- Mg2HfO4 (C2/m): DFT (r2SCAN) lattice thermal conductivity in its best direction at 300 K by the Boltzmann equation in r2SCAN 17.31 W/(m K)